Calculated properties

When the (1 0 1) surface of Sc3CoCu2 [P4/mmm, #123] (slab thickness = 9.0 Å) is calculated with HSE06 (remark: doubtful), the work function Φ is 3.43 eV. We ran r2SCAN on NiPd3Si4 [I4mm, #107] and found that its atomic volume is 13.5 A^3/atom. We ran mBEEF on the (1 0 0) surface of Ti2Mo3Si4 [P2_1/c, #14] (slab thickness = 12.3 Å) and found that its DOS within ~0.2 eV of E_F is 0.671 states/eV per atom. When FrNbF6 [R-3, #148] is calculated with r2SCAN (remark: doubtful), the hole effective mass (harmonic mean over directions) is 6.117 m₀. When a neutral magnesium antisite on the zinc site (MgZn) in ordered Mg0.875Zn0.125 [P-6m2, #187] (48-atom supercell) is calculated with MS2 (remark: doubtful), the DOS within ~0.4 eV of E_F is 0.321 states/eV per atom. We ran r2SCAN+rVV10 on the (1 0 0) surface of FeSeO4 [Pmn2_1, #31] (slab thickness = 11.9 Å) (remark: not the ground state) and found that its net spin moment is 0.67 Bohr magnetons per atom. When the (10-10) surface of Fe2Si [P-62m, #189] (slab thickness = 16.7 Å) is calculated with HSE06, the DOS within ~0.2 eV of E_F is 0.294 states/eV per atom, the electron spin polarization in an energy window around E_F is -25.36 % and the largest local spin magnetic moment μ_spin is 2.977 μB. We ran PBEsol on the neutral oxygen vacancy (VO) (3-fold site) in SrTa2Nb2O6 [P4/mmm, #123] (33 atoms per supercell, pure elements as reference) and found that its defect formation enthalpy ΔH_f is 6.12 eV. When Yb3Ag2HgGe3 [Amm2, #38] is calculated with WC, the calculated VBM–CBM gap is 0.00 eV. We ran PBEsol on a (100) film of V4Rh5 (about 8 Å thick ({110} on the underlying cubic axes), with Co for the outermost Rh) and found that its average nearest-neighbor distance ⟨d_NN⟩ is 2.382 Å, its thickness between the outermost atoms is 6.416 Å and its nearest-neighbor distance between a substituted site and the rest of the film is 2.229 Å. We ran LDA on La2YNi [Pnma, #62] and found that its calculated VBM–CBM gap is 0.00 eV. We ran r2SCAN+rVV10 on the (1 0 0) surface of K3NiO2 [P4_2/mnm, #136] (slab thickness = 12.0 Å) and found that its surface energy γ is 0.68 J m-2. We ran optB86b-vdW on MgPb6S7 [C2/m] (remark: doubtful: it includes the strain energy of another functional's geometry) and found that its enthalpy of formation is -0.80 eV/atom. We ran HSE06 on W substituting for Cr in Y2CrMoCSi2 [Cm] (1 in 4) and found that its DOS within ~0.4 eV of E_F is 0.234 states/eV per atom. We ran rev-vdW-DF2 on a 2D form of ordered GaSe0.5S0.5 [R3m, #160] (3L) (remark: doubtful) and found that its IP is 6.03 eV. We ran HSE06 on the (1 0 0) surface of V8Ir [I4/mmm, #139] (slab thickness = 17.8 Å) and found that its work function Φ is 3.84 eV.